Calculated properties

crystal	space group	system	functional	remark	result
Sb4Te3	R-3m	Mn substituting for Sb (6-fold site), 1 in 28	TM	doubtful: the moment doesn't fit the electron count, so bands are partly filled on this k-mesh	net spin moment of the cell 4.495 μB; largest spin moment on one atom 4.211 μB
Y2Cu2Te	P-6m2	Mn substituting for Cu (site 2 of 2), 25% Mn	PBEsol	doubtful	net spin moment of the cell 2.779 μB
LiCd2AlSe4	I-4	point defect Sn_{Al}, 1 in 5	r2SCAN+rVV10	-	net spin moment of the cell 0.932 μB; largest spin moment on one atom 0.160 μB
zinc-blende GaN	F-43m	W substituting for Ga, 1 in 16	r2SCAN+rVV10	doubtful: the moment doesn't fit the electron count, so bands are partly filled on this k-mesh	net spin moment of the cell 2.312 μB; largest spin moment on one atom 1.049 μB
SnGe2Si7	P1	point defect V_{Si}^0 (site 2 of 7), 30-atom cell	MS0	doubtful: the moment doesn't fit the electron count, so bands are partly filled on this k-mesh	net spin moment of the cell 0.889 μB; largest spin moment on one atom 0.192 μB
PdBi2MnO6	R3	point defect Fe_{Mn}, 1 in 4	r2SCAN+rVV10	not the ground state; doubtful: the cells may be in different spin or electronic states, so their differences needn't come from the stated change	net spin moment of the cell 17 μB
barium tetrafluorobromate (BaBr2F8)	I-4	point defect V_{Br}^0, 44-atom cell	TASK	-	net spin moment of the cell 3 μB; largest spin moment on one atom 0.573 μB
RbK4CuO2Se	P4/mmm	neutral Rb vacancy, 36-atom cell	PBEsol	-	net spin moment of the cell 0.999 μB; largest spin moment on one atom 0.121 μB
Cd2HgS2Te	I-4m2	point defect P_{Te}, 1 in 5	r2SCAN+D3(BJ)	doubtful	net spin moment of the cell 0.478 μB; largest spin moment on one atom 0.121 μB
FePO4	P-1	neutral O vacancy (site 3 of 4), 36-atom cell	r²SCAN	-	net spin moment of the cell 0.000 μB; largest spin moment on one atom 3.976 μB
AlBiO4	Cmmm	neutral Al-on-Bi antisite, 24-atom cell	rMS-RPBEl	-	net spin moment of the cell 1.94 μB; largest spin moment on one atom 0.623 μB
SrBiO3	R3	point defect Li_{i}^0, 30-atom cell	optB88-vdW	-	net spin moment of the cell 1 μB; largest spin moment on one atom 0.147 μB
cubic perovskite strontium metasilicate	-	point defect In_{Sr}, 1 in 8	optB86b-vdW	-	net spin moment of the cell 0.998 μB; largest spin moment on one atom 0.516 μB
Ga4Al2P3Sb3	Pm	neutral Sb vacancy (next to 1 Al and 3 Ga), 24-atom cell	PBEsol	doubtful	net spin moment of the cell 0.341 μB; largest spin moment on one atom 0.038 μB
W3MoS5Te3	P3m1	point defect V_{Te}^0 (site 1 of 3), 36-atom cell	MS1	doubtful	net spin moment of the cell 0.107 μB; largest spin moment on one atom 0.034 μB
LiCu2TaSe4	P-42m	W substituting for Ta, 1 in 4	vdW-DF-C09	-	net spin moment of the cell 1 μB; largest spin moment on one atom 0.550 μB
NaCaYF6	P3	point defect H_{i}^0, 27-atom cell	PBEsol	-	net spin moment of the cell 1 μB
alpha-uranium trioxide	P-3m1	point defect N_{O} (2-fold site), 1 in 27	LDA+U+SOC	-	net spin moment of the cell 0.974 μB; largest spin moment on one atom 0.423 μB; largest orbital moment on one atom, in size 0.130 μB
wurtzite MgTe	P63mc	Ru substituting for Mg, 1 in 18	r2SCAN+D3(BJ)	-	net spin moment of the cell 2 μB; largest spin moment on one atom 1.415 μB
YC3O6H3	R3m	point defect V_{C}^0, 26-atom cell	WC	-	net spin moment of the cell 2 μB; largest spin moment on one atom 0.771 μB
chalcopyrite-type CuPN2	-	point defect Cr_{P}, 1 in 8	BLYP	-	net spin moment of the cell 1 μB; largest spin moment on one atom 1.116 μB
PtN2O2	R-3m	point defect Ag_{Pt}, 1 in 7	LDA	-	net spin moment of the cell 1.084 μB; largest spin moment on one atom 0.342 μB
VPd3	Pm-3m	Cd substituting for V, 1 in 8	HSE06	doubtful	net spin moment of the cell 12.44 μB
Ba2UMnO6	Fm-3m	point defect U_{Mn}^0, 40-atom cell	LDA+U	-	net spin moment of the cell 19 μB; largest spin moment on one atom 4.512 μB